With r²SCAN, we obtain for the Ta3Si2 (110) surface in P4/mbm, tetragonal (terminated by half a plane of Ta2Si2, with Si beneath) an outer atoms move out from slab middle (Si) of -0.08 Å and an outer atoms move out from slab middle (Ta) of -0.36 Å. With r2SCAN+rVV10, we obtain for the Bi4HfScCa2 (001) surface in P2/m, monoclinic (terminated by half a plane of Ca, with 2 Bi beneath) an outer atoms move out from slab middle (Ca) of -0.52 Å. With r²SCAN, we obtain for the Al6Co5Mn (001) surface in Cmmm, orthorhombic (terminated by half a plane of MnCo2, with 3 Al beneath) an outer atoms move out from slab middle (Mn) of 0.34 Å and an outer atoms move out from slab middle (Co) of -0.08 Å. With r²SCAN, we obtain for the CuTh2P3O12 (100) surface in C2/c, monoclinic (terminated by half a plane of O, with P beneath) an outer atoms move out from slab middle (O) of -0.84 Å. Calculations on the (001) surface of InSbS3 in Pnma (ending in S over Sb) with r2SCAN+rVV10 yield an outer atoms move out from slab middle (S) of 0.02 Å. With r²SCAN, we obtain for the Mg2B (0001) surface in R3m, rhombohedral (Mg-terminated, with Mg and 2 B beneath) an outer atoms move out from slab middle (Mg) of 0.07 Å. Calculations on the (10-10) surface of Pt3In2 in P63/mmc (ending in half a plane of In over 4 Pt) with r²SCAN yield an outer atoms move out from slab middle (In) of -0.09 Å. Calculations on the Sc2C (01-13) surface in P-3m1, trigonal (terminated by half a plane of Sc, with half a plane of C, half a plane of Sc and Sc beneath) with r²SCAN yield an outer atoms move out from slab middle (Sc) of -0.14 Å. Calculations on the RhVAs (001) surface in Pnma, orthorhombic (V-terminated, with As beneath) with r²SCAN yield an outer atoms move out from slab middle (V) of -0.29 Å. Calculations on the MgBa2O3 (10-1) surface in C2/c, monoclinic (BaMg-terminated, with BaO2 beneath) with r²SCAN yield an outer atoms move out from slab middle (Ba) of -0.36 Å and an outer atoms move out from slab middle (Mg) of -0.32 Å. With r²SCAN, we obtain for the Re3MgLa5O16 (001) surface in P-1, triclinic (terminated by half a plane of La, with O beneath) an outer atoms move out from slab middle (La) of -0.62 Å. With r2SCAN+rVV10, we obtain for the (10-110) surface of TlTbS2 in R-3m (ending in S over TlTb) an outer atoms move out from slab middle (S) of -0.09 Å. With r²SCAN, we obtain for the fcc Cu (110) surface (Cu-terminated, with Cu beneath) an outer atoms move out from slab middle (Cu) of -0.08 Å. Calculations on the Zn2SiO4 (301) surface in I-42m, tetragonal (terminated by O (out of ZnO), with half a plane of O, Zn (out of ZnO) and Si beneath) with r²SCAN yield an outer atoms move out from slab middle (O) of 0.03 Å. Calculations on the (0001) surface of CaTiTeO6 in P312 (ending in half a plane of Ca over 3 O) with r²SCAN yield an outer atoms move out from slab middle (Ca) of -0.54 Å. With r²SCAN, we obtain for the (112) surface of La3Ni2As2N3 in I4/mmm (ending in As over LaN) an outer atoms move out from slab middle (As) of 0.22 Å. Calculations on the Pd5Ti3 (110) surface in P4/mmm, tetragonal (Pd5Ti3-terminated, with Pd5Ti3 beneath) with r²SCAN yield an outer atoms move out from slab middle (Ti) of -0.06 Å. Calculations on the (110) surface of ScF3 in Pm-3m (ending in half a plane of F over ScF) with r²SCAN yield an outer atoms move out from slab middle (F) of 0.23 Å. With r2SCAN+rVV10, we obtain for the Hg3Tl2S4 (20-1) surface in C2/c, monoclinic (S-terminated, with Hg and Tl beneath) an outer atoms move out from slab middle (S) of -0.03 Å. Calculations on the (101) surface of BaHf(PO4)2 in C2/m (ending in O over O and 2 O) with r²SCAN yield an outer atoms move out from slab middle (O) of -0.30 Å. With r²SCAN, we obtain for the Al3Pt5 (041) surface in Pbam, orthorhombic (Pt2Al-terminated, with PtAl beneath) an outer atoms move out from slab middle (Al) of -0.10 Å and an outer atoms move out from slab middle (Pt) of -0.16 Å. With r²SCAN, we obtain for the CoTh (010) surface in Cmcm, orthorhombic (Th-terminated, with Co beneath) an outer atoms move out from slab middle (Th) of -0.01 Å. Calculations on the Nb2Bi4O11 (001) surface in P-1, triclinic (terminated by half a plane of O, with O beneath) with r²SCAN yield an outer atoms move out from slab middle (O) of 0.07 Å. Calculations on the (011) surface of Sc5As4Te in Immm (ending in half a plane of Te over Sc) with r²SCAN yield an outer atoms move out from slab middle (Te) of 0.36 Å.